Relaxed structures from a DFT study of the reaction In(CH3)3(g) → In(CH3)2* + CH3* (dissociative adsorption; the two halves go to the two atoms of one dimer) at whichever two nearby dimer atoms give the lowest path (bare Si and bare Si) on clean Si(001)-2×1

They can include metastable forms, forms that only their symmetry keeps from distorting, and reference structures, such as a clean host or a free molecule. Many lattices were held, and may come from another functional. Learned potentials proposed many of the starting structures, and made any amorphous part.

A slab (3 C, 41 H, 1 In and 112 Si atoms), relaxed in r2SCAN+rVV10 with the first 64 atoms held:
157
Lattice="15.3748 0 0 0 15.3748 0 0 0 27.5" pbc="T T F"
H 1.922 0.789 6
H 5.766 0.789 6
H 9.609 0.789 6
H 13.453 0.789 6
H 1.922 3.055 6
H 5.766 3.055 6
H 9.609 3.055 6
H 13.453 3.055 6
H 1.922 4.633 6
H 5.766 4.633 6
H 9.609 4.633 6
H 13.453 4.633 6
H 1.922 6.899 6
H 5.766 6.899 6
H 9.609 6.899 6
H 13.453 6.899 6
H 1.922 8.476 6
H 5.766 8.476 6
H 9.609 8.476 6
H 13.453 8.476 6
H 1.922 10.742 6
H 5.766 10.742 6
H 9.609 10.742 6
H 13.453 10.742 6
H 1.922 12.32 6
H 5.766 12.32 6
H 9.609 12.32 6
H 13.453 12.32 6
H 1.922 14.586 6
H 5.766 14.586 6
H 9.609 14.586 6
H 13.453 14.586 6
Si 1.922 1.922 6.968
Si 5.766 1.922 6.968
Si 9.609 1.922 6.968
Si 13.453 1.922 6.968
Si 1.922 5.766 6.968
Si 5.766 5.766 6.968
Si 9.609 5.766 6.968
Si 13.453 5.766 6.968
Si 1.922 9.609 6.968
Si 5.766 9.609 6.968
Si 9.609 9.609 6.968
Si 13.453 9.609 6.968
Si 1.922 13.453 6.968
Si 5.766 13.453 6.968
Si 9.609 13.453 6.968
Si 13.453 13.453 6.968
Si 0 1.922 8.327
Si 3.844 1.922 8.327
Si 7.687 1.922 8.327
Si 11.531 1.922 8.327
Si 0 5.766 8.327
Si 3.844 5.766 8.327
Si 7.687 5.766 8.327
Si 11.531 5.766 8.327
Si 0 9.609 8.327
Si 3.844 9.609 8.327
Si 7.687 9.609 8.327
Si 11.531 9.609 8.327
Si 0 13.453 8.327
Si 3.844 13.453 8.327
Si 7.687 13.453 8.327
Si 11.531 13.453 8.327
Si 3.878 0.001 9.69
Si 7.651 -0.001 9.695
Si 11.575 0.001 9.672
Si 15.333 0.001 9.67
Si 3.886 3.844 9.674
Si 7.641 3.844 9.675
Si 11.565 3.844 9.696
Si 15.34 3.844 9.694
Si 3.878 7.686 9.69
Si 7.65 7.688 9.695
Si 11.575 7.686 9.672
Si 15.333 7.686 9.67
Si 3.885 11.531 9.671
Si 7.643 11.531 9.672
Si 11.574 11.531 9.688
Si 15.34 11.531 9.69
Si 1.905 0.002 10.937
Si 9.629 0.001 10.941
Si 1.94 3.844 10.943
Si 9.587 3.844 10.943
Si 1.905 7.685 10.936
Si 9.629 7.685 10.94
Si 1.936 11.531 10.937
Si 9.599 11.531 10.927
Si 13.455 0.005 11.117
Si 5.763 3.844 11.127
Si 13.455 7.682 11.117
Si 5.763 11.531 11.12
Si 5.761 0.003 11.153
Si 13.453 3.844 11.158
Si 5.76 7.684 11.153
Si 13.457 11.531 11.153
Si 1.923 1.92 12.267
Si 9.606 1.92 12.272
Si 1.923 5.768 12.268
Si 9.606 5.767 12.272
Si 1.919 9.608 12.257
Si 9.615 9.617 12.254
Si 9.614 13.445 12.257
Si 1.919 13.454 12.259
Si 13.457 1.908 12.549
Si 13.456 5.78 12.549
Si 5.75 9.62 12.537
Si 13.463 9.589 12.535
Si 5.75 13.442 12.539
Si 13.463 13.474 12.535
Si 5.76 1.935 12.551
Si 5.761 5.752 12.551
Si 0.11 1.806 13.803
Si 11.427 1.813 13.799
Si 3.736 2.033 13.805
Si 7.785 2.035 13.806
Si 3.736 5.656 13.805
Si 7.786 5.651 13.807
Si 0.11 5.879 13.803
Si 11.427 5.878 13.801
Si 0.107 9.485 13.792
Si 11.44 9.487 13.784
Si 3.726 9.72 13.794
Si 7.787 9.697 13.762
Si 3.727 13.342 13.795
Si 7.785 13.363 13.767
Si 0.106 13.574 13.793
Si 11.44 13.578 13.787
Si 2.869 -0.001 14.546
Si 8.66 0.004 14.538
Si 0.981 3.843 14.53
Si 10.552 3.845 14.534
Si 2.869 7.689 14.548
Si 8.661 7.682 14.537
Si 0.965 11.529 14.503
Si 10.627 11.532 14.522
Si 3.176 11.53 15.237
Si 8.367 11.528 15.154
Si 10.89 0.001 15.255
Si 3.203 3.844 15.259
Si 8.328 3.843 15.261
Si 0.638 7.687 15.267
Si 10.89 7.691 15.255
Si 0.639 15.372 15.267
H 5.658 9.474 15.906
H 5.613 13.525 15.972
C 5.855 9.562 16.979
C 5.851 13.424 17.036
H 6.517 8.743 17.28
H 6.526 14.236 17.322
H 4.903 9.455 17.507
In 6.817 11.488 17.481
H 4.92 13.525 17.602
H 8.795 10.558 19.174
C 8.175 11.457 19.189
H 8.823 12.335 19.19
H 7.595 11.458 20.117
